1. isolated Cu adatom on monolayer WS₂ under 1.5% biaxial tensile strain: PBEsol (remark: the same calculation in r2SCAN+rVV10 missed its lab check on metal adatoms) atomic adsorption energy with respect to the isolated atom (negative means binding) -1.544 eV
2. P on Si's site with added H near the SiO₂/Si(001) interface, model 3, d_int = 3.4 Å (in Si, from interface #1): HSE06 (remark: one site in one model; one charge is only metastable; this method missed its lab check) trap energy ET − EV for the +1/0 transition, referenced to the Si valence band -0.01 eV
3. Mg/Mo co-substituted Pca2₁ ZrO₂ (Mg on 3.12% of cation sites, Mo on 3.12% of cation sites), zero external stress, one special quasi-random Zr₃₀MgMoO₆₄ cell, domain-wall-free switching with interchange of the spacer and polar layers: PBEsol (remark: the same calculation in r2SCAN+rVV10 missed its lab check; another path to the same state is lower; real films switch at far lower fields) intrinsic Ec from the steepest slope of the path (forward) 12.7 MV/cm, intrinsic coercive field for backward switching, from the steepest slope of the energy path 11.6 MV/cm
4. the gas-phase oxidative addition IrCp + NH3 → IrH(NH2)Cp: transition-state theory with Eckart tunneling on ωB97M-V//ωB97X-D3(BJ) (remark: this method missed its lab check on rates; in ωB97M-V at 300 °C it's limited by collisions, so only an upper bound; needs a change of spin, so may be far slower; overstated, as the saddle lies below the reactants; may be far slower at low pressure; strong spin-orbit coupling is left out) log10 of the per-collision reaction efficiency for the triplet channel at 100 °C in the high-pressure limit 0.0, log10 of the per-collision reaction efficiency for the triplet channel at 200 °C in the high-pressure limit 0.0, log10 of the per-collision reaction efficiency for the triplet channel at 300 °C in the high-pressure limit 0.0, log10 of the per-collision reaction efficiency for the triplet channel at 400 °C in the high-pressure limit -0.1
5. Au_5 cluster on the clean RuAl(110) surface, lowest-lying isomer found, unreacted with the support: r2SCAN+rVV10 (remark: this method missed its lab check; the program warned about an electronic state; the slab's magnetism may be an artefact) −E_form per atom of the adsorbed cluster, relative to isolated adatoms (positive = stable) 0.21 eV, ΔE per atom relative to bulk metal -0.07 eV, Eb/n relative to isolated gas-phase atoms (positive = bound) 3.88 eV, energy to split into supported clusters of 3 and 2 atoms 0.58 eV
6. Rh(EtCp)(cod) adsorbed on Rh(111) precovered with 5.7 NH per nm², 1.57 nm² cell, cod: 1,5-cyclooctadiene: optB88-vdW//rev-vdW-DF2 (remark: the same calculation in rev-vdW-DF2 missed its lab check on clean surfaces; it binds differently on the clean surface) shift in adsorption energy vs. the clean surface (positive if weaker) 0.38 eV
7. protonolysis reaction IrCl₃(g) + HCOOH(g) → Ir(HCOO)Cl₂(g) + HCl(g): ωB97X-D3(BJ) ΔrS(298 K, 1 bar) -39.9 J/(mol K), zero-point vibrational energy contribution to the heat of reaction -9.9 kJ/mol
8. Si(100)-(2×1), with one F on each dimer atom, etch step (*Ge)2(*GeF)SiF + F(g) → (*Ge)(*GeF)SiF2 + *Ge• (F• breaking the Si-Ge back bond, from the Si side; Ge in place of three of the site's Si neighbours), 1.18 nm² cell: HSE06-D3(BJ)//r2SCAN+rVV10 with a ωB97M-V cluster correction (remark: not checked against measurements; its electronic state is in doubt) product energy with respect to the separated reactants -3.81 eV
9. SiH₂CH₃ on the Si-terminated (112) surface of tetragonal MoSi₂ bearing 9.7 CO species per nm², simulation cell of 1.24 nm² in the surface plane: rev-vdW-DF2 (remark: the surface itself rearranges; an adsorbed state may be short-lived; the layer has a lower arrangement that the search missed; may include a further rebuilding of the surface) shortest bond from adsorbate Si to surface Si 2.41 Å, C–H bond length in the adsorbate 1.10 Å, C–Si bond length in the adsorbate 1.87 Å, Si–H bond length in the adsorbate 1.49 Å
10. zinc-blende InP (space group F4̄3m), N_P-V_In pair, charge -3, atom: In with 1 N at 2.12 Å and 3 P at 2.61 to 2.62 Å, 2.1 Å from the defect: r2SCAN In Bader charge q (ground state) 1.00 e, defect-induced change in the Bader charge on indium 0.18 e
11. CHCCHCHCO* → CHCHCCH* + CO* on Pt(111): harmonic transition-state theory on optB88-vdW//rev-vdW-DF2 (remark: the same calculation in rev-vdW-DF2 missed its lab check on barriers) log10 k_fwd (s⁻¹) at 200 °C 7.3, log10 k_fwd (s⁻¹) at 300 °C 8.4, log10 k_fwd (s⁻¹) at 400 °C 9.2, log10 of the backward rate constant in site⁻¹ s⁻¹ at 300 °C and unit coverages 4.0
12. bond-breaking step MoF₆* → MoF₅* + F* on aluminum-precovered molybdenum (110), 14.3 Al nm⁻², simulation cell of 1.12 nm² in the surface plane: harmonic transition-state theory on r2SCAN+rVV10//rev-vdW-DF2 (remark: the same calculation in rev-vdW-DF2 missed its lab check on clean surfaces' barriers; the saddle is mainly another motion than the bond's breaking; may be too fast, as any rise to the separated fragments isn't counted) reactive sticking coefficient at 300 °C (log10) 0.0